Computed values

## Li₂CaAg₂P₂ [R3̄m], (101̄1) face, 7.3 Å slab
DFT (r2SCAN) results
electron affinity: 2.89 eV